Computed values

Formula, Symmetry, Case, Method, Remark, Result
pristine copper (111) substrate, -, "surface Cu atom (bonded to 9 Cu, and to O of the adsorbate; level with the adsorbate-free surface's top heavy atom; one of 3 alike) beside intact adsorbed OH, at a coverage of 1.14/nm²", r2SCAN ΔSCF on r2SCAN+rVV10 geometries, -, "core-level Cu 2p3/2 binding energy (from the Fermi level, calibrated to one measured line) 932.38 eV; core-level Cu 2p3/2 binding-energy shift (relative to the substrate's own line) -0.42 eV; initial-state part of the Cu 2p3/2 shift (relative to the substrate's own line) -0.42 eV; final-state (screening) part of the Cu 2p3/2 shift (relative to the substrate's own line) 0.00 eV"
"Si(110), with one H on each top Si atom", -, "etch step (*Si)SiF3 + HF(g) + HF(g) → *SiH + HF(g) + SiF4(g) (HF breaking the last Si-Si back bond, with a second HF as the proton's relay; once the site has reacted with 2 HF), 1.25 nm² cell", transition-state theory on HSE06-D3(BJ)//r2SCAN+rVV10 with a CCSD(T) cluster correction, r2SCAN+rVV10 missed its lab check on barriers, "log10 of the rate constant of crossing the barrier in s⁻¹ (from the adsorbed state, 25 °C) -20.8; log10 of the rate constant of crossing the barrier in s⁻¹ (from the adsorbed state, 250 °C) -6.2; log10 of the rate constant of crossing the barrier in s⁻¹ (from the adsorbed state, 600 °C) 1.7"
benzotriazole adsorbed on a free monolayer of MoS2, -, "undissociated, 0.72 molecules/nm²", r2SCAN+rVV10, -, deformation energy of the surface 0.00 eV; deformation energy of the adsorbate 0.00 eV; interaction energy of the deformed adsorbate and surface -0.63 eV; nonlocal dispersion term of the adsorption energy -0.44 eV
bixbyite In2O3, Ia-3, "H_i-O_i complex, most stable configuration of each charge state", DD-r2SCAN, the pair may not be bound; not checked against measurements, transition level above valence band (+2/+1) 0.98 eV; pressure coefficient of the transition level's height above the valence band (+2/+1) -14 meV/GPa; pressure coefficient of the transition level's depth below the conduction band (+2/+1) 50 meV/GPa
gas-phase dissociation AlMe2(nBu) → AlMe2 + nBu, -, -, ωB97M-V//ωB97X-D3(BJ), not checked against measurements, bond dissociation energy at 0 K 3.46 eV
a-In–Ga–Zn–O with cation ratio In:Ga:Zn = 1:4:1, -, "Ga atom (bonded to 5 O; to 4 O without the defect; 3.73 Å from the defect) at an O vacancy holding one H (charge -1; as H on metal; the missing O was bonded to 3 Ga; nearest metals Ga at 1.5 Å, Ga at 1.6 Å, Ga at 2.1 Å, Ga at 2.7 Å and Ga at 3.4 Å)", r2SCAN, "such values missed their lab check; a learned potential made the glass; metals trap two of the electrons, and in HSE06 such forms are almost never as stable as charge +1", quadrupole coupling C_Q of ⁷¹Ga -19.7 MHz; field-gradient asymmetry η 0.88
amorphous In-Zn mixed oxide with a molar In-to-Zn ratio of 5:1, -, "In atom (bonded to 5 O; to 6 O without the defect; 3.93 Å from the defect) at interstitial H (charge -1; as a hydroxyl; nearest metals In at 2.5 Å, In at 2.6 Å, In at 2.6 Å, In at 2.7 Å and In at 3.0 Å)", r2SCAN, "not checked against measurements; a learned potential made the glass; it may ionize in a larger cell; metals trap two of the electrons, and in HSE06 such forms are almost never as stable as charge +1; includes a lasting rearrangement of the glass; without the cell's charged background, about 0.2 eV higher per unit of positive charge; with the core hole its sign may differ", initial-state In 1s binding-energy shift (relative to its element's mean in the defect-free film) 0.07 eV; initial-state In 1s binding-energy shift (relative to the same atom without the defect) 0.53 eV
InGaZnO4 (amorphous), -, "reaction Zn-O + HF → Zn-F + H-O of one molecule with one Zn-O bond, at one 1.99 Å bond picked for a low product, with the attacked Zn bonded to 4 O, and the leaving O to 1 Ga, 1 Zn and 1 In at angles of 100° and 116° to the bond", r2SCAN on r2SCAN+rVV10 geometries, the same calculation in r2SCAN+rVV10 missed its lab check on reaction energies; a learned potential made the glass; other bonds change too; the search is unsure in glasses with a metal; the molecule falls apart with no barrier; includes a lasting rearrangement of the glass, "reaction energy (from the free gas and the empty glass, negative if favourable) -1.18 eV"
reaction Ru(C2H5)Cp(CO)2* + O* → Ru(CH3CH)Cp(CO)2* + OH* on Ru(10-11), -, -, rev-vdW-DF2, this method missed its lab check, activation barrier from the separately adsorbed reactants 1.49 eV
a free-standing (001) film of 8 cation layers cut from polar orthorhombic (Pca21) Hf0.5Zr0.5O2, -, "polar axis c, Hf and Zr in alternate planes, with 1 × (F⁻ added on the positive face and O replaced by F on the negative face) per 26 Å² cell", r2SCAN+rVV10, not checked against measurements; the k-mesh can miss a band edge, ionisation energy (polarization's positive face) 6.56 eV; ionisation energy (polarization's negative face) 7.33 eV; electron affinity (polarization's positive face) 2.68 eV; electron affinity (polarization's negative face) 3.45 eV; computed band gap (counting any surface states) 3.88 eV
B2 NiAl, Pm-3m, point defect Pd_Al, RPBE, not checked against measurements, isotropic principal value of the elastic dipole (positive if it expands the crystal) 2.5 eV
InGaZnO4 (R3m) with Ta on 6.25% of the In sites (7.7×10²⁰ cm⁻³), -, "crystal with Ga and Zn in separate layers, periodic array of neutral dopants, at the undoped r2SCAN lattice, no spin-orbit coupling", r2SCAN, not checked against measurements, "band velocity relative to the undoped band's (corrected for the array's band folding, at the Fermi surface) 0.94; spectral weight kept by the unfolded band (at the Fermi surface) 91 %; share of the band on Ta (at the Fermi surface) 4.6 %; share of the band on the replaced atom before doping (at the Fermi surface) 1.6 %"
cyclic CH(SiCl3)CHCHCHCH adsorbed on Si-terminated NbSi2(10-12), -, -, r2SCAN+rVV10//rev-vdW-DF2, the same calculation in rev-vdW-DF2 missed its lab check on binding energies, harmonic free energy of adsorption at 10 Pa (200 °C) -0.06 eV; harmonic free energy of adsorption at 10 Pa (300 °C) 0.25 eV; harmonic free energy of adsorption at 10 Pa (400 °C) 0.56 eV
Si3Ge in the P-4m2 structure with 6.25% substitution of Ge by Sn (7.5×10²⁰ cm⁻³), -, "ordered alloy, periodic dopants in charge state q = 0, undoped lattice parameters from r2SCAN, w/o SOC", r2SCAN, not checked against measurements, shift of the valence band edge on doping (aligned at the host's cores) 0.025 eV; spectral weight kept by the valence band edge 99 %; share of the valence band edge on Sn 3.4 %; shift of the conduction band edge on doping (aligned at the host's cores) -0.005 eV; spectral weight kept by the conduction band edge 99 %; share of the conduction band edge on Sn 3.2 %
the reaction MoF5* + SiCl3* → MoF4* + SiCl3F* on Si-terminated tetragonal MoSi2(112), -, -, harmonic transition-state theory on RPBE//rev-vdW-DF2, "a lower path, on which other bonds change too, may exist; further bonds break past the saddle", "log10 of the forward rate constant in s⁻¹ (200 °C, per site at unit coverages) -1.2; log10 of the forward rate constant in s⁻¹ (300 °C, per site at unit coverages) 1.2; log10 of the forward rate constant in s⁻¹ (400 °C, per site at unit coverages) 2.9; log10 of the backward rate constant in s⁻¹ (300 °C, per site at unit coverages) 1.2"
4H-SiC, -, "N_i-N_i complex, 4H polytype, charge 0, C1 symmetry, local vibrational mode: the highest of 5 found about its light atoms, shared by the defect's N and N", r2SCAN, -, harmonic wavenumber 1339 cm-1; harmonic wavenumber (¹⁵N in place of ¹⁴N at both of the defect's N) 1304 cm-1; harmonic wavenumber (¹³C in place of ¹²C at a C 1.43 Å from the defect's N) 1334 cm-1